formula	symmetry	method	PDOS(EF) of calcium 3d orbitals per eV per atom of Ca	PDOS(EF) of nickel 3d orbitals per eV per atom of Ni	PDOS(EF) of platinum 5d orbitals per eV per atom of Pt	PDOS(EF) of gallium 4s orbitals per eV per atom of Ga	PDOS(EF) of gallium 4p orbitals per eV per atom of Ga
Ca2NiPt3Ga4	#115	r2SCAN meta-GGA	0.37	0.47	0.25	0.063	0.46